At the optB88-vdW//rev-vdW-DF2 level, the reaction 3 Ir(acac)3(g) + 10 SiH2I2(g) → Ir3Si5(s) + 5 SiI4(g) + 9/2 CH3CHCH2(g) + 9 CH2CO(g) + 9/2 C2H4(g) + 9/2 CO2(g) + 10 H2(g) (acac: acetylacetonate) (remark: this method missed its lab check, putting depositions too far uphill) shows a reaction energy (electronic) of 10.23 eV, a Gibbs free energy change at 200 °C for gaseous reactants and products each at 1 bar of -9.12 eV, a Gibbs free energy change at 300 °C for gaseous reactants and products each at 1 bar of -12.71 eV and a Gibbs free energy change at 400 °C for gaseous reactants and products each at 1 bar of -16.28 eV.
According to r2SCAN+rVV10//rev-vdW-DF2, the reaction 2 [AlCl3]2(g) + 1/2 [ScCl3]2(g) + 6 H2(g) → Al3Sc(s) + AlCl3(g) + 12 HCl(g) (remark: this method missed its lab check, putting depositions too far uphill) has a reaction energy (electronic) of 15.86 eV, a Gibbs free energy change at 200 °C for gaseous reactants and products each at 1 bar of 12.69 eV, a Gibbs free energy change at 300 °C for gaseous reactants and products each at 1 bar of 12.04 eV and a Gibbs free energy change at 400 °C for gaseous reactants and products each at 1 bar of 11.41 eV.
According to r2SCAN+rVV10//rev-vdW-DF2, the reaction Ru(MeCp)2(g) + 17 CH3CH2OH(g) → Ru(s) + 17 CH3CHO(g) + 12 CH4(g) (remark: this method missed its lab check, putting depositions too far uphill) has a reaction energy (electronic) of 3.05 eV, a Gibbs free energy change at 200 °C for gaseous reactants and products each at 1 bar of -7.15 eV, a Gibbs free energy change at 300 °C for gaseous reactants and products each at 1 bar of -8.86 eV and a Gibbs free energy change at 400 °C for gaseous reactants and products each at 1 bar of -10.56 eV.
At the optB88-vdW//rev-vdW-DF2 level, the reaction Ti(CH3CH(CH3)O)4(g) + 3 Al(C2H5)3(g) → Al3Ti(s) + 4 CH3C(CH3)O(g) + 9 C2H4(g) + 13/2 H2(g) (remark: this method missed its lab check, putting depositions too far uphill) shows a reaction energy (electronic) of 14.08 eV, a Gibbs free energy change at 200 °C for gaseous reactants and products each at 1 bar of 2.06 eV, a Gibbs free energy change at 300 °C for gaseous reactants and products each at 1 bar of -0.04 eV and a Gibbs free energy change at 400 °C for gaseous reactants and products each at 1 bar of -2.12 eV.